Calculations on MgCdZn2Te4 (Cm) (-1.5% biaxial strain in the (001) plane) with DFT-PBEsol yield an E(ε) − E(0) of 2.862 meV atom⁻¹ and an avg. in-plane stress (+ = tension) of -0.953 GPa.
Calculations on Li2SnN2 (P-3m1) (+1.5% uniaxial strain along [0001]) with DFT-PBEsol yield an E(ε) − E(0) of 1.060 meV atom⁻¹.
Calculations on β-PbO2 (P42/mnm) (-3% uniaxial strain along [001], other dimensions held) with PW91 yield an E(ε) − E(0) of 10.23 meV atom⁻¹ and a uniaxial tensile stress (negative in compression) of -7.223 GPa.
Calculations on CsCl-type iron monoaluminide ((001) plane strained biaxially by +1.6%) with PET-OMat-S (machine-learned potential) yield an E(ε) − E(0) of 3.006 meV atom⁻¹ and an avg. in-plane stress (+ = tension) of 2.471 GPa.